Simulation summary

tetragonal LaOsSi (No. 129) by r2SCAN => density ρ 9.07 g/cc, energy relative to competing phases -45 meV/atom, E$_{coh}$ per atom 6.28 eV/atom, DOS at the Fermi level 0.72 per eV per atom
tetragonal NaEuO$_2$ (No. 141) by PBEsol => PBEsol E$_g$ of the non-f bands at the Hubbard-I valence 3.7 eV
trigonal AgI (No. 156) by HSEsol => net magnetization 0.00 μB per atom
monoclinic Rb$_3$Co$_2$O$_5$ (No. 6) by r2SCAN+U => computed smallest direct band-gap energy E$_g$,dir 1.80 eV